DFT results

At the GGA-PBEsol level, Pb$_{3}$Ge$_{7}$ (R3m) (on the lattice of Sn3Ge7) shows a density of states within about 0.2 eV of the Fermi energy of 0.241 states/eV per atom.
According to vdW-DF-cx, Cr3Si-type SnMo$_{3}$ has a density of states within about 0.2 eV of the Fermi energy of 0.602 states/eV per atom.
According to GGA-PBEsol, Ba2Sc2P2C (I4/mmm) (on the lattice of Ba2Sc2P2O) has a density of states within about 0.2 eV of the Fermi energy of 0.282 states/eV per atom.
According to HSE, SrAlZn2Si2 (P-3m1) has a density of states within about 0.2 eV of the Fermi energy of 0.265 states/eV per atom.
According to HISS, SnMoScN (P-6m2) has a density of states within about 0.2 eV of the Fermi energy of 0.306 states/eV per atom.
According to HSE, GaAuLaCd (F-43m) has a density of states within about 0.2 eV of the Fermi energy of 0.362 states/eV per atom, a G$_{H}$ of 20.97 GPa, a VRH Young's modulus of 57.22 GPa, a C$_{11}$ of 95.63 GPa, a C$_{12}$ of 57.37 GPa and a C$_{44}$ of 22.30 GPa.
At the GGA-PBEsol level, ZrNi2P2 (P-3m1) shows a density of states within about 0.2 eV of the Fermi energy of 0.730 states/eV per atom, a G$_{H}$ of 75.87 GPa, a VRH Young's modulus of 199.0 GPa, a C$_{11}$ of 272.8 GPa, a C$_{12}$ of 112.6 GPa and a C$_{13}$ of 134.0 GPa.
At the HSE level, Ga$_{2}$AgSc$_{3}$ (P4/mmm) shows a density of states within about 0.2 eV of the Fermi energy of 0.439 states/eV per atom.